Simulation summary

Formula  Space group  System  Functional  Remark  Result
quartz (silica)  P3_221, no. 154  B_Si–P_Si pair, N↑ − N↓ equivalent to 1 μB at q = +1 and 0 μB at q = 0, higher-lying local minimum at q = 0  HSE  such values missed their lab check  reorganisation energy λ for q = +1, starting at the q = 0 equilibrium geometry 0.99 eV; mean number of phonons emitted (Huang–Rhys factor) on relaxing in charge state +1 from the charge 0 geometry 23; energy of the effective phonon mode at charge +1, 1D configuration coordinate for the +1/0 transition 32 meV; reorganisation energy λ for q = 0, starting at the q = +1 equilibrium geometry 1.52 eV; mean number of phonons emitted (Huang–Rhys factor) on relaxing in charge state 0 from the charge +1 geometry 34; energy of the effective phonon mode at charge 0, 1D configuration coordinate for the +1/0 transition 38 meV
low-density amorphous InGaZnO4 (5.53 g/cm³)  -  O atom (bonded to 2 In and 2 Ga; 2.74 Å from the defect) at an O vacancy with one H 3.2 Å away (charge -1; as H on metal; the missing O was bonded to 3 In and 1 Ga; the metals nearest to the vacant site are Zn at 1.4 Å, In at 1.8 Å, In at 2.3 Å, Ga at 3.0 Å and Ga at 3.5 Å)  r²SCAN  such values missed their lab check; a learned potential made the glass; metals trap two of the electrons, and in HSE06 such forms are almost never as stable as charge +1; includes a lasting rearrangement of the glass; the sign means little, as η is near 1  ¹⁷O NMR quadrupolar coupling parameter C_Q -3.20 MHz; ηQ 0.97
lone Ga atom adsorbed on Cl-covered Si(100)-2×1 (two Cl per dimer, one on each Si atom)  -  -  r²SCAN+rVV10  this method missed its lab check on barriers; may depend on the cell and k-mesh  Ed (hopping, easiest direction) 0.397 eV
h-boron nitride  P6_3/mmc, no. 194  O_N–O_N pair, defect charge -1, point-group symmetry C1, measured lattice constants  r²SCAN  -  average distance to 2 neighbouring B atoms from the defect O whose closest B is nearer 1.378 angstrom; average O–B bond length (2 bonds) for the defect O atom farther from its nearest B 1.409 angstrom; total spin moment m_spin 1 μB
CH2OH adsorbed on Ru(0001) precovered with 1.3 dmpd per nm²  -  1.59 nm² cell, dmpd: 2,4-dimethylpentadienyl  r²SCAN+rVV10//rev-vdW-DF2  the same calculation in rev-vdW-DF2 missed its lab check on clean surfaces; the clean surface's cell may differ in width  adsorption energy difference from the bare surface (positive if weaker) 0.21 eV
Mo growth on Mo(111) by thermal ALD, half-cycle A: MoCl4, half-cycle B: SiH4  -  doses: 10 Pa for 2 s then 100 Pa for 10 s, with 5 s purges  a mean-field microkinetic model on optB88-vdW//rev-vdW-DF2 (worse than guessing on published processes)  this model missed its lab check; some by-products' volatility is assumed; self-limited growth  net number of Mo atoms deposited per unit area per cycle at 400 °C 11 atoms/nm²
monoclinic zirconia  -  Ag_Zr, total magnetic moment 0 μB for q = -1 and 1 μB for q = -2  r²SCAN  the host also self-traps holes; such energies were too low in their lab check  vertical emission energy for radiative hole capture at charge state -2 0.59 eV; E_abs for hole photoemission to the valence band from q = -1 (vertical) 2.61 eV
ScAl  Pm-3m, no. 221  vacancy-mediated migration of palladium, substitutional on the Sc site, paired with V_Sc  r²SCAN  -  Bader charge on Pd in the most stable configuration -2.20 e; magnetic moment of the palladium atom in the minimum-energy configuration 0 μB; relaxation volume in the lowest-energy state -18.1 Å^3; d_min(Pd-Al) in the lowest-energy configuration 2.65 angstrom; d_min(Pd-Sc) in the lowest-energy configuration 3.34 angstrom
amorphous Ga-Zn-O with Ga:Zn = 1:5  -  O atom (bonded to 4 Zn; 3.14 Å from the defect) at interstitial H (charge +1; as a hydroxyl; nearest metals Zn at 2.3 Å, Zn at 2.4 Å, Zn at 2.4 Å, Ga at 2.6 Å and Zn at 3.1 Å)  LAK on r²SCAN geometries  such values missed their lab check; a learned potential made the glass; includes a lasting rearrangement of the glass  ¹⁷O NMR quadrupolar coupling parameter C_Q 0.97 MHz
amorphous In-Zn-O with In:Zn = 2:1  -  O atom (bonded to 2 In and 1 Zn; 3.41 Å from the defect) at an O vacancy with one H 2.7 Å away (charge -1; as H on metal; the missing O was bonded to 3 In and 1 Zn; the metals nearest to the vacant site are In at 1.5 Å, In at 2.1 Å, Zn at 2.2 Å, In at 2.4 Å and In at 3.7 Å)  r²SCAN  not checked against measurements; a learned potential made the glass; it may ionize in a larger cell; metals trap two of the electrons, and in HSE06 such forms are almost never as stable as charge +1; without the cell's charged background, about 0.2 eV higher per unit of positive charge; with the core hole its sign may differ  initial-state O 1s binding energy relative to the average for oxygen in the defect-free film -0.34 eV; O 1s binding energy shift in the initial-state approximation, relative to the same atom without the defect -0.06 eV
baddeleyite-type hafnium oxide  -  Ca_Hf–Vac_O pair, charge -1, spin 1/2, on the O site with 3 Hf at a mean 2.08 Å, about C1 symmetry, nucleus: Hf with 6 O at 2.04 to 2.23 Å, 3.44 Å from the atom with the most spin  r²SCAN on HSE06 geometries  hardly checked against measurements for such a metal; the orbital term is left out, and may be large; the isotropic part lacks core polarization  Hf-177 isotropic HFCC 107 MHz; ¹⁷⁷Hf anisotropic hyperfine parameter b (A∥ = a + 2b) 10.4 MHz
amorphous In-Zn-O with In:Zn = 1:3  -  Zn atom (bonded to 4 O; 3.46 Å from the defect) at an O vacancy holding two H (charge 0; as two H on metals; the missing O was bonded to 1 In and 3 Zn; nearest metals In at 2.0 Å, Zn at 2.1 Å, Zn at 2.1 Å, Zn at 2.3 Å and In at 3.3 Å)  HSE06 on r²SCAN geometries  such values missed their lab check; a learned potential made the glass  C_Q(⁶⁷Zn) 14.5 MHz
Si3N4  -  recoiling N atom, β-Si3N4 structure, on a threefold axis, bonded to 3 Si, 182-atom cell at 0 K, kicked about 3° off the line of one of its bonds, towards that neighbour, 3° from pointing at a bonded neighbour, 87° from the c axis, on a line that passes 0.1 Å from the Si atom 1.7 Å ahead, one trajectory after a recoil of 51.4 eV  r²SCAN molecular dynamics  -  recoil atom kinetic energy after 293.02 fs 0.23 eV; recoil atom kinetic energy after 439.25 fs 0.23 eV
single adatom of Cu at a step of type A (square microfacet) on Hf(0001)  -  -  transition-state theory on RPBE with PBEsol's prefactor  the same calculation in r2SCAN+rVV10 missed its lab check on barriers; the slab's magnetism may be an artefact; the prefactor is assumed, and may be tenfold off  per-path rate constant for interlayer exchange down the step at 25 °C 0.00010 s⁻¹; per-path rate constant for interlayer exchange down the step at 100 °C 0.19 s⁻¹; per-path rate constant for interlayer exchange down the step at 250 °C 1000 s⁻¹; per-path rate constant for interlayer exchange down the step at 400 °C 120000 s⁻¹
O vacancy near the interface of HfO2/SiO2 on Si(001) (model 2)  -  second SiO2/HfO2 interface (3), 2.8 Å into the amorphous SiO2, at a site bonded to 2 Si  HSE  one site in one model; the carrier is trapped on other atoms nearby; its rebonding leaves an atom further out short of a bond; the defect moves or rebonds away from this site  net spin moment, q = +1 1 μB; closest Si–Si distance across the vacancy at charge +1 4.47 angstrom; largest local magnetic moment by Hirshfeld analysis, on Si, charge state +1 0.53 μB
Ge–H bond of Ge(GeH3)3–H, a germanium cluster model, cleaved by OH⁻ with N(CH3)4⁺ in water  -  3 additional explicit water molecules, 1 M preassociated etchant, direct pathway without an adduct, not the lowest pathway found  ωB97M-V/C-PCM//B3LYP-D4  this method missed its lab check; ωB97M-V's barriers for Ge and SiGe are far above those from measured etch rates  effective activation Gibbs energy at 25 °C (maximum rise above the lowest preceding minimum, reactants included) 122.6 kJ/mol
aluminum  Fm-3m, no. 225  Co-N pair (Co on Al's site and interstitial N), 108-atom host supercell  RPBE on rescaled r²SCAN geometries  not checked against measurements; may not be converged with the k-mesh; only an order of magnitude, with no vibrational entropy  log₁₀ K_pair at 100 °C (dilute-limit equilibrium ratio of pair concentration to the product of isolated-solute concentrations, all per host atom) 1.2; log₁₀ K_pair at 400 °C (dilute-limit equilibrium ratio of pair concentration to the product of isolated-solute concentrations, all per host atom) 1.1
a-In–Ga–Zn–O with cation ratio In:Ga:Zn = 1:3:2  -  O atom (bonded to 2 Ga and 2 Zn; to 1 Ga and 2 Zn without the defect; 2.39 Å from the defect) at an O vacancy holding two H (charge 0; as two H on metals; the missing O was bonded to 1 Ga and 3 Zn; nearest metals Zn at 1.7 Å, Zn at 2.0 Å, Ga at 2.3 Å, Zn at 2.9 Å and Ga at 3.2 Å)  r²SCAN  such values missed their lab check; a learned potential made the glass  ¹⁷O NMR quadrupolar coupling parameter C_Q -1.40 MHz; ηQ 0.33
BH3* on Ir(211) at an acac precoverage of 1.6 nm⁻²  -  1.82 nm² cell, acac: acetylacetonate  optB88-vdW//rev-vdW-DF2  the same calculation in rev-vdW-DF2 missed its lab check on clean surfaces; a bond is so stretched that an adsorbate may be little more than its pieces; an adsorbed state may be short-lived; the layer has a lower arrangement that the search missed; the search may have missed a lower arrangement of the layer; the clean surface was searched harder than the layer; the clean surface's cell may differ in width  adsorption energy difference from the bare surface (positive if weaker) 0.31 eV
Mo3Al  Pm-3n, no. 223  Re_Al, rich limits from the elemental reference phases or the onset of spontaneous vacancy formation, neglecting secondary compound phases  r²SCAN  not checked against measurements  solution energy of Re under Mo-rich conditions, relative to bulk Re 0.64 eV; solution energy of Re under Al-rich conditions, relative to bulk Re 1.66 eV
amorphous Ga-Zn oxide (Ga:Zn = 1:1)  -  Ga atom (bonded to 4 O at 1.80 to 1.89 Å), defect-free, quenched sample 8  r²SCAN  such values missed their lab check; a learned potential made the glass  nuclear quadrupole coupling constant C_Q of ⁷¹Ga -16.9 MHz; ηQ 0.62
hexagonal La2O3  P-3m1  Y on La's site next to interstitial H, charge -1, atom: O with 1 Y at 2.35 Å and 3 La at 2.35 to 2.39 Å, 2.4 Å from the defect  HSE06 ΔSCF on r²SCAN geometries  such values missed their lab check  ΔEB(O 1s) relative to the same site in the perfect lattice -0.15 eV; O 1s core-level shift with respect to the site-averaged pristine bulk value -0.02 eV
Hf–N bond scission by HCl(aq) in the HfF3-NH2 cluster model of an oxidized Hf nitride surface  -  explicit solvation by 3 extra waters, 1 molar etchant in preassociated form, bond from metal to entering group formed first  B3LYP-D4/C-PCM  this method missed its lab check; the metal has fewer neighbors than in many solids, so may react far more easily than its film; the metal may hold too few waters; ωB97M-V's barriers on metals are below measured ones  ΔG(lower → upper point) at T = 25 °C using the barrier-determining pair from ωB97M-V 51.4 kJ/mol
a single Mo adatom on Cu(111) with Co in a quarter of its top layer  -  -  transition-state theory on RPBE with PBEsol's prefactor  not checked against measurements; functionals disagree on its spin; the added element's arrangement is assumed  surface-diffusion hop rate per path, lowest-barrier direction, 25 °C 0.62 s⁻¹; surface-diffusion hop rate per path, lowest-barrier direction, 100 °C 220 s⁻¹; surface-diffusion hop rate per path, lowest-barrier direction, 250 °C 190000 s⁻¹; surface-diffusion hop rate per path, lowest-barrier direction, 400 °C 7.7e+06 s⁻¹
AuSn  P6_3/mmc, no. 194  NiAs-type, (10-10)[-12-10] shear, other stress components relaxed  r²SCAN  past the first instability in r2SCAN  minimum Au–Sn distance at maximum stress among atoms that are neighbors in the unstrained crystal 2.84 angstrom; longest Au-Sn distance at maximum stress among pairs that are neighbours in the undeformed lattice 3.05 angstrom; minimum Au–Au distance at maximum stress among atoms that are neighbors in the unstrained crystal 2.79 angstrom; longest Au–Au bond length at peak stress (bonds as defined in the unstrained crystal) 2.79 angstrom
tantalum nitride  P-6m2, no. 187  Na_Ta  r²SCAN  a structure wasn't relaxed in its final electronic state  QTAIM atomic charge q(Na) 0.79 e; magnetic moment on the Na atom 0.03 μB; relaxation volume 0.5 Å^3; minimum Na-N distance 2.32 angstrom; minimum Na-Ta distance 2.83 angstrom
monoclinic gallium oxide  -  Li_Ga–Ti_Ga pair, charge +2, spin 3/2, on the Ga site with 4 O at a mean 1.84 Å and the Ga site with 6 O at a mean 2.00 Å, about Cs symmetry, nucleus: Ga with 4 O at 1.82 to 1.89 Å, 3.54 Å from the atom with the most spin, mean of 2 alike  PBEsol on HSE06 geometries  the ground state is unsure; the isotropic part lacks core polarization  A_iso(⁶⁹Ga) -23.9 MHz; axial hyperfine coupling constant b of ⁶⁹Ga (with A∥ = a + 2b) 0.47 MHz
one Li atom on free-standing monolayer h-BN with a single B vacancy, at 4% biaxial tension  -  -  RPBE on r²SCAN+rVV10 geometries  the same calculation in r2SCAN+rVV10 missed its lab check  depth of the deepest binding site below the free-atom energy (positive if bound) 4.81 eV; ETS − E_free atom for penetration through the sheet -3.82 eV; energy change from an adatom on the pristine sheet to the most stable site -4.87 eV; energy at the top of the pass-through path measured from the adatom state on the pristine monolayer -3.87 eV
short-circuited HfN(111)/Hf0.5Zr0.5O2(001)/HfN(111) capacitor with a polar Pca2_1 film and Hf-terminated electrodes  -  8 cation planes thick, ordered alloy, rock-salt HfN strained to fit the film, abrupt single-domain model, polarization counted from cubic fluorite, polarized from bottom to top, with one O moved from the film's outermost layer into the electrode at the top interface, one per 79 Å², neutral cell  LDA on r²SCAN+rVV10 geometries  the same calculation in r2SCAN+rVV10 missed its lab check; the electrode is strained by up to 5.3%; the film became distorted at an interface  reaction energy for oxygen transfer from the film into the electrode 6.43 eV
Si dangling bond (backed by three C) with As in place of the Si near the interface of nitrided SiO2 on the polar faces of 4H-SiC  -  0.7 Å into 4H-SiC from interface 1, Si face (0001) of 4H-SiC against nitrided SiO2  HSE  one site in one model; not checked against measurements  passivation reaction energy (negative if exothermic) exchanging atoms with grey As and Si (Fermi level at mid-gap of 4H-SiC) 0.03 eV
zinc-blende ZnTe  -  P_Zn, in the q = +1 charge state  r²SCAN  -  P displacement from the ideal lattice site 0.00 angstrom
interstitial oxygen close to the interface of a HfO2/SiO2 bilayer on (001)-oriented Si0.5Ge0.5 biaxially strained to the Si lattice constant  -  6.7 Å into the Si0.5Ge0.5 from interface 1, the upper (001) face of Si0.5Ge0.5 against SiO2, bonded to 2 Si at charge 0  TASK  one site in one model; shallow levels aren't counted  stable charge state q for EF anywhere in the Si0.5Ge0.5 band gap 0.00 e